Calculated properties

DFT (r2SCAN) run on MgMn3Ru3As4 (P-6m2), 99Ru Mössbauer resonance finished: isomeric shift of ruthenium referred to Ru metal = -0.61 mm/s, Mössbauer quadrupole coupling of ruthenium = 0.37 mm/s, principal EFG component Vzz at the Ru site = 4.77 ×10²¹ V/m², quadrupole asymmetry parameter for ruthenium = 0.95
r2SCAN+rVV10 run on C8H10Cl2O2Ru (P-1), 99Ru Mössbauer resonance finished: isomeric shift of ruthenium referred to Ru metal = -0.67 mm/s, Mössbauer quadrupole coupling of ruthenium = 0.64 mm/s, principal EFG component Vzz at the Ru site = 8.24 ×10²¹ V/m², quadrupole asymmetry parameter for ruthenium = 0.56